Formula & Symmetry & Case & Method & Remark & Result \\
\hline
B6 Br1 Cs3 H12 Se4 & #186 & Se$_{B}$ center, Wyckoff position 6c at (0.23, 0.77, 0.37) & r2SCAN with HSE06 band edges & - & charge-state transition level (+1/0) referenced to the VBM 2.04 eV; charge-state transition level (+1/0) under the CBM 3.58 eV; charge-state transition level (0/-1) referenced to the VBM 2.39 eV; charge-state transition level (0/-1) under the CBM 3.23 eV \\
Li4 O5 W1 & #2 & substitutional vanadium impurity at the Li site, Wyckoff 2i, x = 0.07, y = 0.19, z = 0.7, growth conditions giving the defect its lowest formation energy & r2SCAN with HSE06 band edges & further charges may be stable & formation energy (E$_{F}$ = E$_{g}$/2) -1.42 eV \\
B3 aluminum arsenide & - & Te$_{As}$-v$_{As}$ pair & r²SCAN & Te_As–v_As can rearrange into a lower defect & charge-state transition level (+2/0) referenced to the VBM 0.73 eV \\
Hf1 Sn1 Te4 & #36 & - & r2SCAN+rVV10 & - & Te–Te nearest-neighbor distance 2.74 Å; shortest Sn–Te distance 2.83 Å; shortest Hf–Te distance 2.97 Å \\